MACE-MPA-0 (machine-learned potential) run on Pt4Pd6LiAu [I4/mmm] finished: wavenumber of the lowest-lying optical phonon at the Brillouin zone centre (negative if imaginary) = 52.66 cm^-1
PET-OMat-S (machine-learned potential) run on CdIn₄Sb₄S [R3m] finished: wavenumber of the lowest-lying optical phonon at the Brillouin zone centre (negative if imaginary) = 20.20 cm^-1
DFT-PBEsol run on Zr₂MoAg [P4/mmm] finished: wavenumber of the lowest-lying optical phonon at the Brillouin zone centre (negative if imaginary) = 99.16 cm^-1
DFT-HSE06 run on Cs₂TeCl₂Br₄ [I4/mmm] finished: wavenumber of the lowest-lying optical phonon at the Brillouin zone centre (negative if imaginary) = 17.57 cm^-1